DFT results

| Compound | Space group | Case | Functional | Density of states within about 0.4 eV of the Fermi level [states/eV per atom] |
|---|---|---|---|---|
| L12 TiAl3 | Pm-3m | Ni substituting for Ti, 25% Ni | HSE | 0.269 |